Computed values

Q: What does r2SCAN+rVV10//rev-vdW-DF2 give for the reaction CH3C(C)CH2* → CH3C(C)CH* + H* on Rh(111) (remark: not checked against measurements; the slab's lower magnetic state isn't used)?
A: The ΔE_rxn (species adsorbed separately) is -0.12 eV.

Q: What does PBEsol on HSE06 geometries give for the point defect F_O in hexagonal La₂O₃ [P3̄m1, no. 164] (charge 0, spin 1/2, on the O site with 6 La at a mean 2.73 Å, about C3v symmetry, nucleus: La with 7 O at 2.31 to 2.76 Å, 3.97 Å from the atom with the most spin, mean of 3 alike) (remark: hardly checked against measurements for such a metal; this charge is never the stable one; the defect's images may have set the spin's place; the orbital term is left out, and may be large; the isotropic part lacks core polarization)?
A: The ¹³⁹La isotropic hyperfine coupling constant is 13.2 MHz and the anisotropic HF constant b of ¹³⁹La (defined by A∥ = a + 2b) is 0.32 MHz.